At the LAK on r²SCAN geometries level, a Ga atom (neighbours O at 1.81, 1.88, 1.90 and 1.90 Å; nearest metal Ga at 3.08 Å; 2.2 Å from the defect) at interstitial H (charge 0; as H on metal; nearest metals Zn at 1.7 Å, Ga at 2.2 Å, Ga at 2.7 Å, In at 2.9 Å and Zn at 3.2 Å) in amorphous phase of InGaZnO4 (3 K/ps quench) (remark: a learned potential made the glass; the isotropic part lacks core polarization; this form is never the stable one in HSE06) shows an isotropic ⁶⁹Ga hyperfine interaction A_iso of -69.6 MHz, a principal value of A(⁶⁹Ga) with the smallest magnitude of -66.6 MHz, an intermediate-magnitude principal value of the ⁶⁹Ga hyperfine tensor of -70.4 MHz and a principal value of A(⁶⁹Ga) with the largest magnitude of -71.8 MHz. At the r²SCAN+rVV10 level, the reaction Ge2H6(g) → GeH3* + GeH3* (dissociative adsorption; the two halves go to facing atoms of two dimer rows) at whichever two nearby dimer atoms give the lowest path (bare Si and bare Si) on clean Si(001)-2×1, calculated in a cell of four dimers (1.18 nm² cell) (remark: this method missed its lab check on barriers; a spin crossing wasn't calculated; a state with two lone dangling bonds may have a lower, spin-polarized form) shows a transition-state energy relative to the adsorbed state of 0.61 eV, a relative energy of the transition state (zero = separated reactants) of -0.10 eV and an overall kinetic barrier (largest cumulative energy climb between any state and a later one) of 0.61 eV. At the DD-r²SCAN level, phosphorus on the nitrogen site in aluminum nitride (ground-state structure at each charge state q) (remark: not checked against measurements) shows a lowest eigenvalue of the elastic dipole tensor in charge state +2, with the Fermi level at the VBM (positive for lattice expansion) of 4.0 eV, an elastic dipole tensor, middle principal component, q = +2, E_F at VBM, positive if the defect expands the lattice of 18.6 eV and a maximum eigenvalue of the elastic dipole tensor P_ij for q = +2 and E_F = E_VBM (positive = expansive) of 32.9 eV. According to LAK ΔSCF on r²SCAN geometries, an O atom (bonded to 2 Hf at 1.97 Å with an angle of 157°; 3.2 Å from the defect's centre; 4.5 Å into the amorphous HfO2 from the electrode's outer plane) at Al on Hf's site (2.4 Å into the amorphous HfO2 from the electrode's outer plane) in a stack of a-HfO2/a-SiO2 between TiN(001) electrodes with 1.7 extra O atoms per nm² (remark: atoms' shifts narrowly missed their lab check; one small model of the interface; includes a wider rearrangement of the stack) has an O 1s chemical shift relative to the same atom in the absence of the defect of -0.54 eV. At the r²SCAN + Boltzmann transport with a constant relaxation time level, orthorhombic Pd2Sb [Cmc2_1] (r2SCAN cell and atomic positions, with b > c > a) (remark: this method missed its lab check on Hall coefficients for a constant mean free path; a component's sign depends on the scattering that is assumed) shows a weak-field ordinary Hall coefficient at 295 K with the magnetic field along the a axis of -13.2 ×10⁻¹⁰ m³/C, an ordinary low-field Hall coefficient R_H for B ∥ b at 295 K (negative for electrons) of 1.99 ×10⁻¹⁰ m³/C, a low-field ordinary Hall coefficient R_H at 295 K for B ∥ c of -4.12 ×10⁻¹⁰ m³/C and an orientation-averaged normal Hall coefficient at 295 K (low field, negative for n-type conduction) of -5.10 ×10⁻¹⁰ m³/C. At the r²SCAN+rVV10 with PBEsol's Born charges and ε∞ level, TiO2 (rutile) ((100) film clamped to the lattice of RhO2, space group Pnn2, the ideal rutile cell's axes, single domain at 0 K and fixed strain) (remark: this method missed its lab check; the cell is polar, so this may be a frozen ferroelectric's response; undoped rutile TiO2 comes out much too soft) shows an orientationally averaged static dielectric constant of 127, an out-of-plane static κ of 149, a static dielectric constant ε_0 in the a direction of 149, a static relative permittivity along the b axis of 127 and a static permittivity parallel to the c axis of 106. At the r²SCAN+rVV10 level, (Y, H) co-doped anatase TiO2 (1 Y_Ti + 1 H_i in 16 f.u.) (most stable of the configurations tested, unstressed) (remark: this method missed its lab check; the rutile cell can't hold a distortion that may lower it; these methods wrongly put other TiO2 phases below rutile) shows a relative energy (rutile = 0) of 8.3 meV per formula unit. At the ωB97M-V//ωB97X-D3(BJ) level, the gas-phase electron-impact dissociative ionization RhCl2(OH) + e⁻ → Cl⁺ + RhCl(OH) + 2e⁻ (remark: not checked against measurements; a ground state's spin is unsure) shows an E_th (thermochemical, 0 K) of 15.23 eV. According to r²SCAN+rVV10, a surface Cu atom (bonded to 9 Cu, and to C of the adsorbate; 0.1 Å above the adsorbate-free surface's top heavy atom; one of 3 alike) beside intact adsorbed CF on bare Cu(111) slab (at a coverage of 1.14/nm²) has a d_min(Cu–Cu) of 2.49 angstrom, a Cu-Cu bond length (max) of 2.62 angstrom and a copper–carbon bond distance to the adsorbate of 1.91 angstrom. According to transition-state theory on HSE06-D3(BJ)//r²SCAN+rVV10, the reaction Si(nPr)(OMe)3 → Si(nPr)(OMe)2* + OMe* (Si(nPr)(OMe)3 = trimethoxy(propyl)silane) on hydroxylated (-111) surface of monoclinic ZrO2, with 4.5 bridging OH groups per nm² (1.33 nm² supercell, gas pressure 10 Pa) (remark: r2SCAN+rVV10 missed its lab check on sticking probabilities; includes a rearrangement of the surface; the product can fall back, so it assumes a further step that takes 1 s; with estimated vibrations) has a log10(r_net / s⁻¹) per site at 150 °C, competing reactions neglected of -4.3, a log10(r_net / s⁻¹) per site at 250 °C, competing reactions neglected of -3.5, a log10(r_net / s⁻¹) per site at 350 °C, competing reactions neglected of -3.3 and a log10(r_net / s⁻¹) per site at 450 °C, competing reactions neglected of -5.3. According to r²SCAN+rVV10, wurtzite GaN containing 8.33 at.% indium relative to total cations (single-domain (0001) epitaxial film, -2% biaxial strain, alloy modeled by one Ga44In4N48 SQS) (remark: this method missed its lab check) has a d33,eff of a clamped film along the film normal of 1.47 pm/V. At the transition-state theory on r²SCAN+rVV10 level, the etch step *PtF3 + *F → PtF4(g) (the Pt is an adatom, and takes F from the terrace) on Pt(111) with its terrace covered by 0.9 F per nm² (lateral cell area of 1.07 nm²) (remark: not checked against measurements; its electronic state is in doubt; the products lie above the transition state) shows a log10 of the rate constant for crossing the barrier (in s⁻¹) at 25 °C of 2.3, a log10 of the rate constant for crossing the barrier (in s⁻¹) at 250 °C of 6.7 and a log10 of the rate constant for crossing the barrier (in s⁻¹) at 600 °C of 9.0. At the DFT-PBEsol level, polar Pca2₁ ZrO2 with cation-site fractions of 3.12% Mg and 6.25% Ta (cell and ions relaxed to zero stress, single Zr29Ta2MgO64 SQS cell, single-domain state, 1 along the long axis, 3 along P measured from the fluorite phase) (remark: not checked against measurements) shows a stiffness matrix element C11 of 354 GPa, a stiffness matrix element C22 of 370 GPa, a stiffness matrix element C33 of 360 GPa, a stiffness matrix element C23 of 122 GPa, a stiffness matrix element C13 of 106 GPa and a stiffness matrix element C12 of 139 GPa. At the scalar-relativistic r²SCAN level, a free pair of neutral magnesium and silicon atoms (state: lowest found, ratio: interaction energy / unscreened nuclear repulsion energy) (remark: not checked against measurements) shows a V(r)/[Z₁Z₂e²/(4πε₀r)] at a separation of 2.4 Å of -0.00127. At the transition-state theory on RPBE level, a single Co adatom on one layer of pseudomorphic Cu on Co(0001) (remark: not checked against measurements; the added element's arrangement is assumed; only a scale, as the barrier is under 3 kT) shows a single-path hopping rate in the most favorable direction at 25 °C of 5.7e+11 s⁻¹, a single-path hopping rate in the most favorable direction at 100 °C of 7.2e+11 s⁻¹, a single-path hopping rate in the most favorable direction at 250 °C of 9.4e+11 s⁻¹ and a single-path hopping rate in the most favorable direction at 400 °C of 1.1e+12 s⁻¹. At the DFT-PBEsol level, Ag grown pseudomorphically on W(110) (remark: the same calculation in r2SCAN+rVV10 missed its lab check on wetting) shows a wetting energy per atom for monolayer 1 (relative to unstrained bulk metal, negative if wetting is favorable) of -0.38 eV, a film growth energy per atom for monolayer 2, referenced to the relaxed bulk metal of -0.03 eV, a film growth energy per atom for monolayer 3, referenced to the relaxed bulk metal of 0.03 eV, a change in surface free energy from the first ML at 0 K, with the metal chemical potential set to the bulk metal of -0.86 J/m², a binding energy per atom of the first monolayer relative to free atoms (positive = bound) of 3.47 eV and an energy per atom to bury the first monolayer beneath the top substrate layer of 1.81 eV. According to DFT-r2SCAN, one impact of a neutral 15 eV He atom on bare W(100) (incident along the normal, on a line that passes 1.19 Å from W at the top and 1.11 Å from W 1.5 Å below the top, slab at 0 K, at the moment of the greatest force on the projectile) (remark: not checked against measurements; one trajectory, not a mean) has a potential energy with respect to the substrate at rest and the projectile at infinite separation of 10.06 eV. According to DFT-r2SCAN, the Σ15 (5-12)[11-2] symmetric tilt grain boundary in fluorite CoSi2 (remark: may include another fault beside the boundary; a lower structure may exist) has a radius of the largest interstitial hole, to the nearest nucleus of 2.40 angstrom. According to r²SCAN ΔSCF, O on As's site next to interstitial H in zinc-blende GaAs [F-43m] (charge 0, atom: Ga with 1 O at 1.99 Å and 3 As at 2.44 to 2.52 Å, 2.0 Å from the defect) (remark: such values missed their lab check, which had only other elements; one k-point can split like atoms by about 0.3 eV) has an initial-state Ga 2p binding-energy shift with respect to the pristine crystal of 0.20 eV and a final-state relaxation contribution to the Ga 2p BE shift from the perfect-lattice value of 0.19 eV. According to ωB97M-V//ωB97X-D3(BJ), the gas-phase dissociation AlMe2(iBu) → AlMe2 + iBu (remark: not checked against measurements) has a bond strength (BDE, 0 K) of 3.46 eV. At the PBE0-D3(BJ)//ωB97X-D3(BJ) level, the gas-phase ion-pair formation e⁻ + YCl2(SH) → YCl2⁺ + SH⁻ + e⁻ (remark: not checked against measurements) shows an E_th (thermochemical, 0 K) of 8.36 eV. At the r²SCAN+rVV10 level, Sc-doped rocksalt GaN with 25% of the cation sites substituted (no applied stress, one SQS realization with cell contents Ga36Sc12N48) shows an average QTAIM atomic charge of Ga of 1.72 e, an average QTAIM atomic charge of Sc of 1.92 e and an average QTAIM atomic charge of N of -1.77 e. At the RPBE ΔSCF on r²SCAN+rVV10 geometries level, an O atom (bonded to C, and to Ti of the surface; accepting an H bond from O) of intact adsorbed hexafluoroacetylacetone (enol) on TiN(111), with a full layer of O in the places of the next N, and H on one O in three (coverage 1.08 per nm²) (remark: not checked against measurements; an idealized termination; a bond of the surface opens) shows a core-level O 1s binding-energy shift (relative to O bonded to C in gaseous Hhfac, after adding the adsorbate-free surface's work function) of -3.89 eV. At the B2GP-PLYP-D3(BJ)//ωB97X-D3(BJ) level, the gas-phase dissociative electron attachment e⁻ + AlH2Me → AlHMe + H⁻ (remark: not checked against measurements) shows an E_th (thermochemical, 0 K) of 3.02 eV. At the harmonic transition-state theory on rev-vdW-DF2 level, the reaction CH* → C* + H* on Al-terminated Al3Ta(110) (remark: this method missed its lab check on barriers) shows a 200 °C forward rate constant, log10(k/s⁻¹) of -4.7, a 300 °C forward rate constant, log10(k/s⁻¹) of -1.5, a 400 °C forward rate constant, log10(k/s⁻¹) of 0.7 and a log10 of the reverse rate constant in s⁻¹ at 300 °C, per site at unit coverages of 8.2. According to rev-vdW-DF2, the reaction CH3CNC* → CH2CNC* + H* on Rh(111) (remark: not checked against measurements) has a reaction energy with each species adsorbed separately of -0.05 eV. According to rev-vdW-DF2, the surface reaction CH3C(CH)O(ads) + O(ads) → CH3C(C)O(ads) + OH(ads) on Mo(321) has a C-H bond length in the transition state (breaking bond) of 1.53 angstrom, a H-O separation at the saddle point for the nascent bond of 1.25 angstrom, a magnitude of the imaginary vibrational wavenumber at the saddle point, slab kept rigid of 1447 cm-1, a Bader charge on the adsorbate in the transition state (net) of -2.26 e and a ΔE_ZPE‡ for the forward reaction of -0.16 eV. According to DFT-HSE06, a-InGaZnO (In:Ga:Zn = 1:4:1) with one O atom replaced by N (O site, originally CN = 3 with r(O–Ga) = 1.81, 1.93, 1.94 Å, E_C − E_F = 0, w.r.t. ½N2 and ½O2) (remark: a learned potential made the glass; not checked against measurements, and a related check on crystals missed; a single hole may be bound too weakly; one site in one model) has a formation energy in charge state 0 of 4.67 eV. At the r²SCAN + T-matrix and Boltzmann transport level, interstitial P in 4H-SiC [P63mc] (4H polytype, charge +1, no free-carrier scattering, 1e20 defects/cm³, averaged over directions) (remark: this method missed its lab check on dopants that give free carriers; the defect's scattering is probably a little low) shows a κ_ph at room temperature for a 20 nm phonon-boundary scattering length of 22.0 W m-1 K-1, a κ_ph at room temperature for a 100 nm phonon-boundary scattering length of 42.2 W m-1 K-1 and a κ_ph at room temperature for a 1000 nm phonon-boundary scattering length of 71.2 W m-1 K-1. According to PBE0-D3(BJ)//ωB97X-D3(BJ), the gas-phase ion-pair formation e⁻ + Ir(Me-amd)(C2H4) → Ir(C2H4)⁺ + Me-amd⁻ + e⁻ (Me-amd: N,N'-dimethylacetamidinato) (remark: not checked against measurements) has an E_th (thermochemical, 0 K) of 9.51 eV. At the CCSD(T)//ωB97X-D3(BJ) level, the gas-phase dissociation nHexNH2 → CH3CH2CH2CH2CH2CH2NH + H (parent molecule: hexylamine) (remark: not checked against measurements) shows a bond strength (BDE, 0 K) of 4.23 eV. At the rev-vdW-DF2 level, a (10-10) slab of hexagonal vanadium disilicide [P6_222] (outer planes as cut: V2/Si/Si2/V at depths of 0.0/0.7/1.3/2.0 Å) (remark: not checked against measurements) shows a work function Φ of 4.01 eV. In the lab, VSi2 (P6222) shows a work function of 3.2 eV (298 K).